First-principles data

We ran DFT-PBEsol on the band of the symmetric Si-C stretch of CH3 bonded to Si (one mode per cell) at the reacting site before the step O-H* + O-SiMe2(NMe2)* → (O)2SiMe2* + HNMe2 (earlier: SiMe2(NMe2)2 binds at O-H and loses NMe2 as HNMe2) on amorphous SiO2 with 4.1 OH per nm² (1.5 nm² cell) (remark: not checked against measurements; one small patch, and a learned potential made the glass; less sure, as it couples to atoms that were held; rough, from few k-points) and found that its infrared band strength per cell, summed over the two in-plane axes is 140 km/mol.